DFT results

Crystal	Symmetry	Case	Method	Remark	Result	lab value
LaScTe	P4/nmm, no. 129	-	DFT-r2SCAN	-	energy of formation -1.10 eV/atom	-
B2 CoFe	Pm-3m, no. 221	(110)-oriented surface, 12.1 Å film	revPBE	-	net moment 2.28 μB/atom	-
N3Nb2Ta	R32, no. 155	B substitutional on N (BN), under -1% of biaxial strain in the (0001) plane, 1 in 12	DFT-PBE	doubtful: it includes the strain energy of another functional's geometry	substitution energy 3.03 eV	-
B1 magnesium oxide	-	(110)-oriented surface, 13.4 Å film	PBE0@PBE	-	calculated smallest direct gap 4.452 eV	bulk MgO (Fm-3m): band gap = 7.8 eV (direct)